Computed values

Within HSE06 on a learned potential's paths, Mg interstitial migration in double perovskite calcium magnesium tungstate (ion charge: 2, path: the easiest) is found to have a migration barrier of 1.00 eV. Within r2SCAN with HSE06 band edges, a Li dopant on a Mg site (LiMg) in olivine-type Mg2GeSe4 (4c position, (x, y, z) = (0.23, 0.25, 0.5), growth chemical potentials minimizing the defect's E_form) is found to have a formation energy with the Fermi level at midgap of 0.14 eV. A native K interstitial (K_i) in benitoite-type KMgP3O9 was studied in r2SCAN with HSE06 band edges (remark: further charges may be stable), where its unpaired electron number in the q = +1 state equals 0.00 and its unpaired electron number in the q = 0 state equals 1. Within r2SCAN+U+rVV10, the (110) surface of KMo2O2Cl7 [C2/c] (ending in O (out of OCl) over Cl (out of OCl) and Mo) is found to have a sphere-integrated magnetic moment of the topmost molybdenum atoms of 0.40 Bohr magnetons. Within r²SCAN, the Ti8ON7(311) surface [Fm-3m, #225] (terminated by Ti (out of 3 Ti) over Ti and, on the other side, terminated by 2 Ti (out of 3 Ti) over 4 N) is found to have a mean E_surf of 2.46 J/m² and a mean surface stress (fxx + fyy)/2 (tension positive) of 1.1 N/m. Within r²SCAN, the (001) surface of EuAu2Si2 [I4/mmm] (ending in half a plane of Au over Si) is found to have a work function of 4.33 eV. A dilute B dopant on a Si site (BSi) in C49 titanium disilicide was studied in r²SCAN (remark: with a chemical potential of -0.05 eV for the replaced atom), where its heat of solution ΔH_sol from the pure element equals 0.28 eV. Within r²SCAN, the SrNi2As2(103) surface [I4/mmm, #139] (terminated by Ni over As) is found to have an isotropic surface stress f (tensile positive) of 0.8 N/m. Within r²SCAN, the (0001) surface of Ta2N [P-31m] (ending in half a plane of N over 3 Ta) is found to have an outward relaxation of surface N atoms relative to the slab center of -0.29 Å. Within r2SCAN+U, the ZnMn2F6(001) surface [P4_2/mnm, #136] (terminated by a half layer of ZnF2 over MnF2) is found to have a surface energy γ of 0.79 J/m². the RuNb3S6(0001) surface [P6_322, #182] (terminated by a half layer of Ru over 3 S) was studied in r²SCAN, where its surface energy γ equals 0.92 J/m². Within HSE06, the Mg3HgSe4(010) surface [Pmn2_1, #31] (terminated by MgHgSe2 over Mg2Se2, from the bulk band edges) is found to have an ionization potential of 6.74 eV.